DFT results

We ran PBE0-D3(BJ) on the gas-phase reaction Zr(NMe2)4(AsH3) → Zr(NMe2)4 + AsH3 (remark: a ligand is only loosely held) and found that its length of the Zr-As bond to the dissociating ligand before dissociation is 3.985 Å, its total Wiberg-Mayer bond index to the leaving ligand is 0.02, its total Bader charge of the departing ligand in the reactant complex is 0.00 e and its vertical electronic dissociation energy (unrelaxed fragments) is 24 kJ mol⁻¹.

When the gas-phase reaction ZrF4(AsH3) → ZrF4 + AsH3 is calculated with PBE0-D3(BJ), the length of the Zr-As bond to the dissociating ligand before dissociation is 3.117 Å, the total Wiberg-Mayer bond index to the leaving ligand is 0.24, the relaxed force constant of the breaking bond is 25 N/m, the total Bader charge of the departing ligand in the reactant complex is 0.08 e and the vertical electronic dissociation energy (unrelaxed fragments) is 47 kJ mol⁻¹.